First-principles data

OH-terminated α-cristobalite SiO2(101) with 4.9 single Si-OH groups per nm², band of the symmetric N-C stretch of CH3 bonded to N (3 modes per cell) at the reacting site after the step O-SiMe3* + Sn(NMe2)4 → O-Sn(NMe2)3* + SiMe3(NMe2) (earlier: SiMe3(NMe2) binds at O-H and loses NMe2 as HNMe2), cell area 1.6 nm² | rev-vdW-DF2 (remark: such values missed their lab check in r2SCAN+rVV10; the product may have lower forms) | harmonic wavenumber (intensity-weighted mean): 912 cm-1
Si(100)-(2×1)-H phase with all dimers doubly occupied as H–Si–Si–H, band of the antisymmetric C-H stretch of CH3 bonded to N (mixed with the antisymmetric C-H stretch of CH3 bonded to C; the higher in wavenumber of 2 such; 2 modes per cell) at the reacting site after the step Si-H* + Mo(NtBu)2(NMe2)2 → Si-Mo(NtBu)2(NMe2)* + HNMe2, cell area 1.2 nm² | DFT-PBEsol (remark: the product may have lower forms) | harmonic wavenumber (intensity-weighted mean): 3047 cm-1
(10-10) face of beta-Si3N4 carrying 4.5 NH2 sites and 4.5 NH sites per nm², band of the antisymmetric N-H stretch of hydrogen-bonded NH2 bonded to Si (one mode per cell) at the reacting site after the step N-H* + SiMe3(NMe2) → N-SiMe3* + HNMe2, cell area 1.3 nm² | r2SCAN+rVV10 (remark: such values missed their lab check in r2SCAN+rVV10; the product may have lower forms) | harmonic wavenumber: 3553 cm-1 | harmonic wavenumber with D in place of H: 2610 cm-1